Calculated properties

Q: What does hybrid DFT (HSE06) give for Ga$_2$Al$_2$N$_3$As (space group Cmm2, orthorhombic)?
A: The computed smallest direct gap is 0.350 eV.